| formula | symmetry | case | method | remark | result |
|---|---|---|---|---|---|
| InBi₃Te₃ | R3m | (0001) biaxial strain, ε = +2% | PBE+D3(BJ) | - | lattice constant a 4.397 Å; unit-cell parameter c 40.91 Å; mass per unit volume 8.180 g cm⁻³; mean nearest-neighbour distance 3.093 Å; distance from indium to the closest atom in its first coordination shell 2.981 Å; longest In bond length in the first coordination shell 3.270 Å |
| In₂GaSb₃ | P3m1 | - | PET-OMat-S (machine-learned potential) | - | E_f -0.11 eV/atom |
| BiSbSe₃ | - | freestanding sheet, -2% in-plane biaxial strain | HSE06 | doubtful: the step to a band edge, which was taken from another method's bands, may not hold here | ionisation energy 5.62 eV |
| BiAgO₂ | R3̄m | - | PBEsol | - | lowest zone-center optical phonon frequency (negative if imaginary) 47.42 cm^-1; average electronic part of the relative permittivity 6.659; long-wavelength index of refraction (isotropic average) 2.581; Δn (n_e − n_o) -0.307 |
| NbS₂ | P3̄m1 | - | LDA | - | DOS near E_F (about ±0.2 eV) 0.548 states/eV per atom; Fermi-surface average of v_F 4.812 10⁵ m/s |
| SnGe | P6₃mc | +2.4% [0001] uniaxial strain, lateral dimensions fixed | PW91 | - | DOS near E_F (about ±0.2 eV) 0.058 states/eV per atom; E_strained − E_unstrained 5.346 meV/atom; uniaxial normal stress (compression negative) 2.342 GPa |
| MgSi3 | P-6m2 | - | RPBE | - | E_f 0.41 eV/atom |
| PbCdSe₂ | Pmn2₁ | - | PBEsol | - | volume per atom 26.3 Å^3/atom |
| Ti3Pt2NiGe3 | I-4m2 | +2.4% biaxial strain in the (001) plane | GW (G₀W₀@PBEsol) | - | calculated smallest direct gap 0.918 eV |
| LiRhPdBi | F4̄3m | - | PET-OMAD-S (machine-learned potential) | - | volume per atom 16.0 Å^3/atom |
| Sb2Se2Te | R3m | -2% biaxial strain in the (0001) plane | PBE+D3 | - | E_strained − E_unstrained 6.248 meV/atom; average in-plane normal stress (+ tensile, − compressive) -1.760 GPa |
| BiAsCr₂O₆ | R3 | - | PBE | - | largest on-site spin moment 2.402 Bohr magnetons; hole effective mass (harmonic mean over directions) 1.045 m_0 |
| Si₂GeSn | P3m1 | under 4 GPa pressure | PBE | without LO-TO splitting | highest-frequency Γ mode without LO–TO splitting 460 cm^-1 |
| Mn₂AlO₄ | Imma | - | HSEsol | - | calculated energy gap 0.00 eV |
| MnPtNi₂ | Pmmm | ε_[001] = +1%, uniaxial | PBE | - | DOS near E_F (about ±0.2 eV) 1.229 states/eV per atom; Fermi-surface average of v_F 2.272 10⁵ m/s; DOS spin polarization near E_F -18.41 %; largest on-site spin moment 3.510 Bohr magnetons; E_strained − E_unstrained 0.963 meV/atom; uniaxial normal stress (compression negative) 2.034 GPa |
| KNaGeAs₂ | Ima2 | (001) biaxial strain, ε = -1% | PBE | - | lattice constant a 6.584 Å; unit-cell parameter b 6.732 Å; unit-cell parameter c 13.04 Å; mass per unit volume 3.270 g cm⁻³; mean nearest-neighbour distance 2.786 Å; distance from arsenic to the closest atom in its first coordination shell 2.479 Å |